Computed values

When AsTaO₄ (space group #65) (pressurized to 4.5 GPa) is calculated with DFT-LDA, the volume is 11.6 Å³ per atom.